Computed values

Task: estimate the LDA result for an antimony substitutional on molybdenum in TiMoN2 in P-6m2 (dopant: Sb, 25%).
Answer: N(E) within ~0.4 eV of EF 0.422 states/eV per atom

Q: What does PBEsol give for rock-salt TiN?
A: The N(E) within ~0.4 eV of EF is 0.392 states/eV per atom, the Hill shear modulus is 207.4 GPa, the Hill-averaged Young's modulus is 506.4 GPa, the elastic stiffness constant C11 is 663.5 GPa, the elastic stiffness constant C12 is 122.2 GPa and the elastic stiffness constant C44 is 173.4 GPa.
Experiment gives TiN (Fm-3m) a shear modulus of 210 GPa (polycrystal, 298 K), a Young's modulus of 450 GPa (298 K), a C11 of 625 GPa (cubic), a C12 of 165 GPa (cubic) and a C44 of 170 GPa (cubic).

Q: What does rSCAN give for a silicon substitutional on gallium in ordered Ga0.5In0.5Sb in P3m1 (dopant: Si, 25%)?
A: The N(E) within ~0.4 eV of EF is 0.182 states/eV per atom.

Q: What does PBE give for neutral hydrogen at an interstitial site in MoRuP in P31m (cell size N_atoms = 27) (remark: doubtful)?
A: The N(E) within ~0.4 eV of EF is 0.692 states/eV per atom.